{"compound": "aqueous cleavage of the Si-O bond of Si(OH)F2-OH by two HF", "system": "explicit solvation by 3 extra waters, 1 molar etchant in preassociated form, associative channel", "method": "ωB97M-V/SMD//B3LYP-D4", "remark": "this method missed its lab check", "gas-phase electronic energy term in the Gibbs free energy barrier ΔG‡ at 25 °C [kJ/mol]": 1.4, "contribution of implicit solvation to the free energy of activation at 25 °C [kJ/mol]": -21.5, "ΔZPVE term in ΔG‡ (25 °C) [kJ/mol]": 4.9, "thermal enthalpy component of the free energy barrier at 25 °C [kJ/mol]": -2.2, "ΔG‡ − ΔH‡ at 25 °C (entropic term, −TΔS‡) [kJ/mol]": 57.0}
{"compound": "F⁻-induced Al–O bond scission in the Al₂O₃ model cluster AlF₂(H₂O)-OAl(OH)₂(H₂O) in water", "system": "explicit solvation by 3 further H2O, 1 mol dm⁻³ etchant, mechanism in which the metal first coordinates the new ligand", "method": "ωB97M-V/SMD//B3LYP-D4", "remark": "this method missed its lab check; the metal has fewer neighbors than in many solids, so may react far more easily than its film; the metal may hold too few waters; ωB97M-V's barriers on metals are below measured ones; forms with a further bridge, which can be much lower, were left out", "gas-phase electronic energy term in the Gibbs free energy barrier ΔG‡ at 25 °C [kJ/mol]": 89.8, "contribution of implicit solvation to the free energy of activation at 25 °C [kJ/mol]": -35.4, "ΔZPVE term in ΔG‡ (25 °C) [kJ/mol]": -13.3, "thermal enthalpy component of the free energy barrier at 25 °C [kJ/mol]": 1.3, "ΔG‡ − ΔH‡ at 25 °C (entropic term, −TΔS‡) [kJ/mol]": -3.8}
{"compound": "splitting of the silicon model compound Si(SiH₃)(OH)₂-SiH₃ at the Si-Si bond by the OH⁻ anion in water", "system": "explicit solvation by 6 further H2O, 1 mol dm⁻³ etchant, by an associative mechanism", "method": "ωB97M-V/SMD//B3LYP-D4", "remark": "this method missed its lab check", "gas-phase electronic energy term in the Gibbs free energy barrier ΔG‡ at 25 °C [kJ/mol]": 96.7, "contribution of implicit solvation to the free energy of activation at 25 °C [kJ/mol]": -36.5, "ΔZPVE term in ΔG‡ (25 °C) [kJ/mol]": -11.9, "thermal enthalpy component of the free energy barrier at 25 °C [kJ/mol]": -2.4, "ΔG‡ − ΔH‡ at 25 °C (entropic term, −TΔS‡) [kJ/mol]": 7.4}
{"compound": "splitting of the silicon model compound Si(SiH₃)₂(OH)-SiH₃ at the Si-Si bond by the OH⁻ anion in water", "system": "explicit solvation by 4 further H2O, 1 mol dm⁻³ etchant, by an associative mechanism", "method": "ωB97M-V/SMD//B3LYP-D4", "remark": "this method missed its lab check", "gas-phase electronic energy term in the Gibbs free energy barrier ΔG‡ at 25 °C [kJ/mol]": 76.0, "contribution of implicit solvation to the free energy of activation at 25 °C [kJ/mol]": -24.9, "ΔZPVE term in ΔG‡ (25 °C) [kJ/mol]": -13.4, "thermal enthalpy component of the free energy barrier at 25 °C [kJ/mol]": -1.2, "ΔG‡ − ΔH‡ at 25 °C (entropic term, −TΔS‡) [kJ/mol]": 2.5}
{"compound": "Si-Si scission by HF(aq) (Si model cluster: Si(OH)₃-Si(SiH₃)₃)", "system": "explicit solvation by 3 further H2O, 1 mol dm⁻³ etchant, by an associative mechanism", "method": "ωB97M-V/SMD//B3LYP-D4", "remark": "this method missed its lab check", "gas-phase electronic energy term in the Gibbs free energy barrier ΔG‡ at 25 °C [kJ/mol]": 8.4, "contribution of implicit solvation to the free energy of activation at 25 °C [kJ/mol]": -23.3, "ΔZPVE term in ΔG‡ (25 °C) [kJ/mol]": 12.8, "thermal enthalpy component of the free energy barrier at 25 °C [kJ/mol]": -2.4, "ΔG‡ − ΔH‡ at 25 °C (entropic term, −TΔS‡) [kJ/mol]": 56.5}
{"compound": "the aqueous cleavage of the Ga-N bond of GaCl2(H2O)-NHGa(OH)2(H2O) (a cluster model of GaN) by water", "system": "3 further explicit waters, in pure water, hydrolysis", "method": "ωB97M-V/SMD//B3LYP-D4", "remark": "this method missed its lab check; the metal has fewer neighbors than in many solids, so may react far more easily than its film; the metal may hold too few waters; ωB97M-V's barriers on metals are below measured ones; forms with a further bridge, which can be much lower, were left out", "gas-phase electronic energy term in the Gibbs free energy barrier ΔG‡ at 25 °C [kJ/mol]": -37.9, "contribution of implicit solvation to the free energy of activation at 25 °C [kJ/mol]": 37.8, "ΔZPVE term in ΔG‡ (25 °C) [kJ/mol]": 3.0, "thermal enthalpy component of the free energy barrier at 25 °C [kJ/mol]": -2.0, "ΔG‡ − ΔH‡ at 25 °C (entropic term, −TΔS‡) [kJ/mol]": 51.0}
{"compound": "the aqueous cleavage of the Ge-H bond of GeH2(GeH3)-H (a cluster model of germanium) by acid hydrolysis with H3O⁺", "system": "3 further explicit waters, etchant at 1 mol/L, direct path with no adduct", "method": "ωB97M-V/SMD//B3LYP-D4", "remark": "this method missed its lab check; ωB97M-V's barriers for Ge and SiGe are far above those from measured etch rates", "gas-phase electronic energy term in the Gibbs free energy barrier ΔG‡ at 25 °C [kJ/mol]": 78.4, "contribution of implicit solvation to the free energy of activation at 25 °C [kJ/mol]": 11.1, "ΔZPVE term in ΔG‡ (25 °C) [kJ/mol]": 2.9, "thermal enthalpy component of the free energy barrier at 25 °C [kJ/mol]": -1.6, "ΔG‡ − ΔH‡ at 25 °C (entropic term, −TΔS‡) [kJ/mol]": 53.3}
{"compound": "aqueous wet-etch step in which water breaks the Si-Cl bond of the post-halogen-etch silicon model cluster Si(SiH₃)₃-Cl", "system": "in neat water with 2 additional explicit waters, associative route", "method": "ωB97M-V/SMD//B3LYP-D4", "remark": "this method missed its lab check", "gas-phase electronic energy term in the Gibbs free energy barrier ΔG‡ at 25 °C [kJ/mol]": 35.1, "contribution of implicit solvation to the free energy of activation at 25 °C [kJ/mol]": -58.3, "ΔZPVE term in ΔG‡ (25 °C) [kJ/mol]": 4.5, "thermal enthalpy component of the free energy barrier at 25 °C [kJ/mol]": -5.1, "ΔG‡ − ΔH‡ at 25 °C (entropic term, −TΔS‡) [kJ/mol]": 54.6}
{"compound": "wet-etch step in which water cleaves the Zr-O bond of ZrF₃-OSi(OH)₃ (cluster model of Zr silicate)", "system": "pure-water hydrolysis, 3 explicit water molecules added", "method": "ωB97M-V/SMD//B3LYP-D4", "remark": "this method missed its lab check; the metal has fewer neighbors than in many solids, so may react far more easily than its film; the metal may hold too few waters; ωB97M-V's barriers on metals are below measured ones; forms with a further bridge, which can be much lower, were left out", "gas-phase electronic energy term in the Gibbs free energy barrier ΔG‡ at 25 °C [kJ/mol]": 71.4, "contribution of implicit solvation to the free energy of activation at 25 °C [kJ/mol]": -20.7, "ΔZPVE term in ΔG‡ (25 °C) [kJ/mol]": -1.2, "thermal enthalpy component of the free energy barrier at 25 °C [kJ/mol]": -2.3, "ΔG‡ − ΔH‡ at 25 °C (entropic term, −TΔS‡) [kJ/mol]": 5.7}
{"compound": "the aqueous cleavage of the In-P bond of InCl2(H2O)-PH2 (a cluster model of InP) by acid hydrolysis with H3O⁺", "system": "3 further explicit waters, etchant at 1 mol/L, hydrolysis", "method": "ωB97M-V/SMD//B3LYP-D4", "remark": "this method missed its lab check; the metal has fewer neighbors than in many solids, so may react far more easily than its film; the metal may hold too few waters; ωB97M-V's barriers on metals are below measured ones", "gas-phase electronic energy term in the Gibbs free energy barrier ΔG‡ at 25 °C [kJ/mol]": -29.9, "contribution of implicit solvation to the free energy of activation at 25 °C [kJ/mol]": 37.8, "ΔZPVE term in ΔG‡ (25 °C) [kJ/mol]": 0.1, "thermal enthalpy component of the free energy barrier at 25 °C [kJ/mol]": -3.5, "ΔG‡ − ΔH‡ at 25 °C (entropic term, −TΔS‡) [kJ/mol]": 62.6}
{"compound": "the aqueous cleavage of the Sn-O bond of Sn(OH)3-OSn(OH)3 (a cluster model of SnO2) by OH⁻", "system": "6 further explicit waters, etchant at 1 mol/L, hydrolysis", "method": "ωB97M-V/SMD//B3LYP-D4", "remark": "this method missed its lab check; the metal has fewer neighbors than in many solids, so may react far more easily than its film; the metal may hold too few waters; ωB97M-V's barriers on metals are below measured ones; forms with a further bridge, which can be much lower, were left out", "gas-phase electronic energy term in the Gibbs free energy barrier ΔG‡ at 25 °C [kJ/mol]": 57.0, "contribution of implicit solvation to the free energy of activation at 25 °C [kJ/mol]": -6.6, "ΔZPVE term in ΔG‡ (25 °C) [kJ/mol]": -9.7, "thermal enthalpy component of the free energy barrier at 25 °C [kJ/mol]": 2.1, "ΔG‡ − ΔH‡ at 25 °C (entropic term, −TΔS‡) [kJ/mol]": -6.2}
{"compound": "the aqueous cleavage of the Si-N bond of SiH(OH)2-NHSiH3 (a cluster model of silicon nitride) by HF2⁻ with NH4⁺", "system": "3 further explicit waters, etchant at 1 mol/L, its parts already together, associative path", "method": "ωB97M-V/SMD//B3LYP-D4", "remark": "this method missed its lab check; ωB97M-V's Si-N barriers are far below those from measured etch rates", "gas-phase electronic energy term in the Gibbs free energy barrier ΔG‡ at 25 °C [kJ/mol]": -21.6, "contribution of implicit solvation to the free energy of activation at 25 °C [kJ/mol]": -2.0, "ΔZPVE term in ΔG‡ (25 °C) [kJ/mol]": 12.2, "thermal enthalpy component of the free energy barrier at 25 °C [kJ/mol]": -5.9, "ΔG‡ − ΔH‡ at 25 °C (entropic term, −TΔS‡) [kJ/mol]": 65.8}
{"compound": "splitting of the silicon model compound SiF₃-SiH₂OH at the Si-Si bond by the OH⁻ anion in water", "system": "explicit solvation by 3 further H2O, 1 mol dm⁻³ etchant, by an associative mechanism", "method": "ωB97M-V/SMD//B3LYP-D4", "remark": "this method missed its lab check", "gas-phase electronic energy term in the Gibbs free energy barrier ΔG‡ at 25 °C [kJ/mol]": 102.5, "contribution of implicit solvation to the free energy of activation at 25 °C [kJ/mol]": -13.3, "ΔZPVE term in ΔG‡ (25 °C) [kJ/mol]": -0.8, "thermal enthalpy component of the free energy barrier at 25 °C [kJ/mol]": -5.2, "ΔG‡ − ΔH‡ at 25 °C (entropic term, −TΔS‡) [kJ/mol]": 11.4}
{"compound": "the aqueous cleavage of the Si-N bond of Si(OH)3-NHSi(OH)3 (a cluster model of silicon nitride) by H3PO4", "system": "3 further explicit waters, etchant at 1 mol/L, associative path", "method": "ωB97M-V/SMD//B3LYP-D4", "remark": "this method missed its lab check; ωB97M-V's Si-N barriers are far below those from measured etch rates", "gas-phase electronic energy term in the Gibbs free energy barrier ΔG‡ at 25 °C [kJ/mol]": -137.7, "contribution of implicit solvation to the free energy of activation at 25 °C [kJ/mol]": 87.2, "ΔZPVE term in ΔG‡ (25 °C) [kJ/mol]": 16.5}
{"compound": "HF₂⁻-mediated Sn–O bond breaking with NH₄⁺ participation in the SnO₂ model compound Sn(OH)₃-OSn(OH)₃ in water", "system": "via initial addition of the incoming ligand to the metal, 1 M etchant as a preformed complex, 3 added explicit waters", "method": "ωB97M-V/SMD//B3LYP-D4", "remark": "this method missed its lab check; the metal has fewer neighbors than in many solids, so may react far more easily than its film; the metal may hold too few waters; ωB97M-V's barriers on metals are below measured ones; forms with a further bridge, which can be much lower, were left out", "gas-phase electronic energy term in the Gibbs free energy barrier ΔG‡ at 25 °C [kJ/mol]": 36.3, "contribution of implicit solvation to the free energy of activation at 25 °C [kJ/mol]": 18.8, "ΔZPVE term in ΔG‡ (25 °C) [kJ/mol]": -2.7, "thermal enthalpy component of the free energy barrier at 25 °C [kJ/mol]": 1.1, "ΔG‡ − ΔH‡ at 25 °C (entropic term, −TΔS‡) [kJ/mol]": -3.9}
{"compound": "the aqueous cleavage of the Si-O bond of Si(OH)2F-OSiH3 (a cluster model of SiO2) by F⁻", "system": "2 further explicit waters, etchant at 1 mol/L, associative path", "method": "ωB97M-V/SMD//B3LYP-D4", "remark": "this method missed its lab check", "gas-phase electronic energy term in the Gibbs free energy barrier ΔG‡ at 25 °C [kJ/mol]": 34.9, "contribution of implicit solvation to the free energy of activation at 25 °C [kJ/mol]": 28.8, "ΔZPVE term in ΔG‡ (25 °C) [kJ/mol]": -7.1, "thermal enthalpy component of the free energy barrier at 25 °C [kJ/mol]": 0.0, "ΔG‡ − ΔH‡ at 25 °C (entropic term, −TΔS‡) [kJ/mol]": -1.7}
{"compound": "the aqueous cleavage of the Si-O bond of Si(CH3)2(OH)-OH (a cluster model of a low-k organosilicate) by water", "system": "3 further explicit waters, in pure water, associative path", "method": "ωB97M-V/SMD//B3LYP-D4", "remark": "this method missed its lab check", "gas-phase electronic energy term in the Gibbs free energy barrier ΔG‡ at 25 °C [kJ/mol]": 56.1, "contribution of implicit solvation to the free energy of activation at 25 °C [kJ/mol]": 18.5, "ΔZPVE term in ΔG‡ (25 °C) [kJ/mol]": 13.3, "thermal enthalpy component of the free energy barrier at 25 °C [kJ/mol]": -5.5, "ΔG‡ − ΔH‡ at 25 °C (entropic term, −TΔS‡) [kJ/mol]": 54.4}
{"compound": "the aqueous cleavage of the In-O bond of In(OH)2(H2O)-OIn(OH)2(H2O) (a cluster model of In2O3) by HCl", "system": "3 further explicit waters, etchant at 1 mol/L, its parts already together, a path on which the metal first binds the new group", "method": "ωB97M-V/SMD//B3LYP-D4", "remark": "this method missed its lab check; the metal has fewer neighbors than in many solids, so may react far more easily than its film; the metal may hold too few waters; ωB97M-V's barriers on metals are below measured ones; forms with a further bridge, which can be much lower, were left out", "gas-phase electronic energy term in the Gibbs free energy barrier ΔG‡ at 25 °C [kJ/mol]": 53.0, "contribution of implicit solvation to the free energy of activation at 25 °C [kJ/mol]": -20.8, "ΔZPVE term in ΔG‡ (25 °C) [kJ/mol]": -0.6, "thermal enthalpy component of the free energy barrier at 25 °C [kJ/mol]": -3.2, "ΔG‡ − ΔH‡ at 25 °C (entropic term, −TΔS‡) [kJ/mol]": 6.1}
{"compound": "Zn–S oxidation by H₂O₂(aq) in ZnS modeled as the Zn(OH)(H₂O)₂-SH cluster", "system": "stepwise oxidation mechanism, 3 additional explicit waters, etchant concentration 1 mol/L", "method": "ωB97M-V/SMD//B3LYP-D4", "remark": "this method missed its lab check; probably too high, as this functional overestimates saddles with a long O-O bond; the metal has fewer neighbors than in many solids, so may react far more easily than its film; the metal may hold too few waters; ωB97M-V's barriers on metals are below measured ones", "gas-phase electronic energy term in the Gibbs free energy barrier ΔG‡ at 25 °C [kJ/mol]": 137.6, "contribution of implicit solvation to the free energy of activation at 25 °C [kJ/mol]": 0.4, "ΔZPVE term in ΔG‡ (25 °C) [kJ/mol]": -11.9, "thermal enthalpy component of the free energy barrier at 25 °C [kJ/mol]": 0.8, "ΔG‡ − ΔH‡ at 25 °C (entropic term, −TΔS‡) [kJ/mol]": -0.7}
{"compound": "the aqueous cleavage of the Ge-O bond of Ge(OH)3-OSiH3 (a cluster model of SiGe's oxide) by F⁻", "system": "no further explicit waters, etchant at 1 mol/L, associative path", "method": "ωB97M-V/SMD//B3LYP-D4", "remark": "this method missed its lab check; with so few waters the barrier may be far off", "gas-phase electronic energy term in the Gibbs free energy barrier ΔG‡ at 25 °C [kJ/mol]": 53.0, "contribution of implicit solvation to the free energy of activation at 25 °C [kJ/mol]": 23.8, "ΔZPVE term in ΔG‡ (25 °C) [kJ/mol]": -3.9, "thermal enthalpy component of the free energy barrier at 25 °C [kJ/mol]": -1.3, "ΔG‡ − ΔH‡ at 25 °C (entropic term, −TΔS‡) [kJ/mol]": 0.8}
{"compound": "aqueous HF₂⁻ etching of the Si–Si bond in SiH₂(NH₂)-SiH₃, a cluster model of Si-rich nitride", "system": "explicit solvation by 3 further H2O, 1 mol dm⁻³ etchant, by an associative mechanism", "method": "ωB97M-V/SMD//B3LYP-D4", "remark": "this method missed its lab check", "gas-phase electronic energy term in the Gibbs free energy barrier ΔG‡ at 25 °C [kJ/mol]": -5.8, "contribution of implicit solvation to the free energy of activation at 25 °C [kJ/mol]": -28.3, "ΔZPVE term in ΔG‡ (25 °C) [kJ/mol]": 21.2, "thermal enthalpy component of the free energy barrier at 25 °C [kJ/mol]": -2.3, "ΔG‡ − ΔH‡ at 25 °C (entropic term, −TΔS‡) [kJ/mol]": 55.3}
{"compound": "breaking of the Ge-Si bond in a cluster model of SiGe, GeH₂(SiH₃)-SiH₃, on reaction with HF₂⁻ in the aqueous phase", "system": "no extra explicit H2O, [etchant] = 1 M, direct route, no adduct", "method": "ωB97M-V/SMD//B3LYP-D4", "remark": "this method missed its lab check; with so few waters the barrier may be far off; ωB97M-V's barriers for Ge and SiGe are far above those from measured etch rates", "gas-phase electronic energy term in the Gibbs free energy barrier ΔG‡ at 25 °C [kJ/mol]": 28.2, "contribution of implicit solvation to the free energy of activation at 25 °C [kJ/mol]": 86.2, "ΔZPVE term in ΔG‡ (25 °C) [kJ/mol]": -8.3, "thermal enthalpy component of the free energy barrier at 25 °C [kJ/mol]": 4.0, "ΔG‡ − ΔH‡ at 25 °C (entropic term, −TΔS‡) [kJ/mol]": 29.0}
{"compound": "splitting of the silicon model compound SiF₃-SiH₂F at the Si-Si bond by the HF₂⁻ anion in water", "system": "explicit solvation by 3 further H2O, 1 mol dm⁻³ etchant, by an associative mechanism", "method": "ωB97M-V/SMD//B3LYP-D4", "remark": "this method missed its lab check", "gas-phase electronic energy term in the Gibbs free energy barrier ΔG‡ at 25 °C [kJ/mol]": 140.7, "contribution of implicit solvation to the free energy of activation at 25 °C [kJ/mol]": -86.0, "ΔZPVE term in ΔG‡ (25 °C) [kJ/mol]": -3.0, "thermal enthalpy component of the free energy barrier at 25 °C [kJ/mol]": -2.7, "ΔG‡ − ΔH‡ at 25 °C (entropic term, −TΔS‡) [kJ/mol]": 6.0}
{"compound": "Ge–Ge bond cleavage by water in the Ge cluster model GeH₂(GeH₃)-GeH₃ in the aqueous phase", "system": "in neat water with 4 additional explicit waters, direct route without adduct formation", "method": "ωB97M-V/SMD//B3LYP-D4", "remark": "this method missed its lab check; ωB97M-V's barriers for Ge and SiGe are far above those from measured etch rates", "gas-phase electronic energy term in the Gibbs free energy barrier ΔG‡ at 25 °C [kJ/mol]": 185.4, "contribution of implicit solvation to the free energy of activation at 25 °C [kJ/mol]": -61.4, "ΔZPVE term in ΔG‡ (25 °C) [kJ/mol]": -1.7, "thermal enthalpy component of the free energy barrier at 25 °C [kJ/mol]": -0.3, "ΔG‡ − ΔH‡ at 25 °C (entropic term, −TΔS‡) [kJ/mol]": 49.7}
{"compound": "Si-H cleavage reaction between the HF₂⁻ anion and SiGeSn in aqueous media (cluster model: Si(SiH₃)(SnH₃)(OH)-H)", "system": "explicit solvation by 3 further H2O, 1 mol dm⁻³ etchant, by an associative mechanism", "method": "ωB97M-V/SMD//B3LYP-D4", "remark": "this method missed its lab check", "gas-phase electronic energy term in the Gibbs free energy barrier ΔG‡ at 25 °C [kJ/mol]": -89.4, "contribution of implicit solvation to the free energy of activation at 25 °C [kJ/mol]": 79.1, "ΔZPVE term in ΔG‡ (25 °C) [kJ/mol]": 11.2, "thermal enthalpy component of the free energy barrier at 25 °C [kJ/mol]": -0.8, "ΔG‡ − ΔH‡ at 25 °C (entropic term, −TΔS‡) [kJ/mol]": 55.7}
{"compound": "the aqueous cleavage of the Si-O bond of Si(OH)3-OHf(OH)3 (a cluster model of a silicate of Hf) by water (helped by H3PO4)", "system": "3 further explicit waters, etchant at 1 mol/L, associative path", "method": "ωB97M-V/SMD//B3LYP-D4", "remark": "this method missed its lab check; the metal has fewer neighbors than in many solids, so may react far more easily than its film; the metal may hold too few waters; forms with a further bridge, which can be much lower, were left out", "gas-phase electronic energy term in the Gibbs free energy barrier ΔG‡ at 25 °C [kJ/mol]": 174.0, "contribution of implicit solvation to the free energy of activation at 25 °C [kJ/mol]": -108.7, "ΔZPVE term in ΔG‡ (25 °C) [kJ/mol]": 9.8}
{"compound": "the aqueous oxidation of the Si-Si bond of SiH(OSiH3)(SiH3)-SiH3 (a cluster model of silicon's native oxide) by H2O2 with HF", "system": "3 further explicit waters, etchant at 1 mol/L, its parts already together, multistep oxidation", "method": "ωB97M-V/SMD//B3LYP-D4", "remark": "this method missed its lab check", "gas-phase electronic energy term in the Gibbs free energy barrier ΔG‡ at 25 °C [kJ/mol]": 83.6, "contribution of implicit solvation to the free energy of activation at 25 °C [kJ/mol]": -24.8, "ΔZPVE term in ΔG‡ (25 °C) [kJ/mol]": -5.5, "thermal enthalpy component of the free energy barrier at 25 °C [kJ/mol]": 0.0, "ΔG‡ − ΔH‡ at 25 °C (entropic term, −TΔS‡) [kJ/mol]": 54.0}